Computed values

a-InGaZnO4 (low density, 4.75 g/cc), In atom (bonded to 5 O at 2.08 to 2.22 Å), no defects, quench #4 by r²SCAN (remark: such values missed their lab check, which had only other elements; a learned potential made the glass) => ¹¹⁵In NMR quadrupolar coupling parameter C_Q -268 MHz, asymmetry parameter of the nuclear quadrupole interaction 0.41
amorphous Si3N4 surface with 4.3 NH2 and 4.3 NH groups per nm², Br atom (bonded to Hf; one of 4 alike) of intact adsorbed HfBr4, surface concentration Γ = 0.86 nm⁻² by r2SCAN+rVV10 (remark: one small patch, and a learned potential made the glass; the surface is metastable, as it has a lower form; at best metastable, as a reacted form is lower) => bond distance R(Br–Hf) 2.61 Å, vertical distance above the highest heavy atom of the adsorbate-free surface 0.8 Å
H atom elimination from CHClI2 upon gas-phase electron capture to leave the CClI2⁻ anion by CCSD(T)//ωB97X-D3(BJ) (remark: not checked against measurements) => thermodynamic threshold energy at 0 K 1.52 eV
bulk Ge (Fd-3m) containing P_Ge defects at a site fraction of 1.85% (8.1×10²⁰ cm⁻³), periodic array of neutral dopants, at the undoped r2SCAN lattice, conduction band edge taken at L by r²SCAN (remark: not checked against measurements) => change in the Fermi level's height above the CBM on including SOC (rigid bands of the undoped host filled with as many electrons) 0.000 eV
freestanding Hf0.5Zr0.5O2 membrane with (011) faces and 8 cation layers, derived from the polar oIII polymorph (Pca2_1), polar axis along c, alternating Hf/Zr layers, 1 F⁻ added to the positive face and 1 F substituted for O on the negative face per 1×2 cell (75 Å²) by one-shot HSE06 on r2SCAN+rVV10 orbitals and geometries (remark: not checked against measurements; includes the effect of the field from its faces' net charge; rough, as the bare film leaves this phase) => reaction energy ΔEr of the bare film with HF, releasing H2O, per pair of charges placed on the faces (negative if exothermic) -0.866 eV
HfO2 with the monoclinic P21/c structure and dual cation substitution by La (6.25%) and Nb (6.25%), in-plane lattice fixed to the polar phase's (001) plane at -2% biaxial strain, most stable orientation of this phase, one Hf28La2Nb2O64 special quasirandom structure by r2SCAN+rVV10 => Born effective charge Z* of La (average) 4.36 e, Born effective charge Z* of Hf (average) 5.19 e, Born effective charge Z* of Nb (average) 6.21 e, Born effective charge Z* of O (average) -2.60 e
In-Zn-O in the amorphous phase (In:Zn at. ratio 1:3), O atom (bonded to 2 In and 2 Zn; 3.90 Å from the defect) at an O vacancy holding two H (charge 0; as two H on metals; the missing O was bonded to 1 In and 3 Zn; nearest metals Zn at 2.1 Å, Zn at 2.1 Å, Zn at 2.3 Å, In at 2.3 Å and Zn at 3.2 Å) by r²SCAN (remark: such values missed their lab check; a learned potential made the glass) => C_Q(¹⁷O) -2.38 MHz, asymmetry parameter of the nuclear quadrupole interaction 0.85
gas-phase dissociative electron attachment e⁻ + Al(vinyl) → Al⁻ + C2H3 by r2SCAN-D4//ωB97X-D3(BJ) (remark: not checked against measurements) => thermodynamic threshold energy at 0 K 2.57 eV